How well do first-principles methods describe Ba2SiTe4 (P21/m)?

### Density
| source | value | notes |
|---|---|---|
| HSE06+D3 | 5.54 g/cm³ | calculated |
| r2SCAN+rVV10 | 5.2 g/cm³ | calculated |
| PBE | 5.02 g/cm³ | calculated |
| r²SCAN | 5.05 g/cm³ | calculated |
| derived from the RPA on the volume (on r2SCAN's orbitals) | 5.2 g/cm³ | calculated |
| HSE06 | 5.067 g/cm³ | calculated |
| expt. | 5.22 g/cm³ | monoclinic |
| expt. | 5.2 g/cm³ | monoclinic, calculated from lattice parameters, X-ray |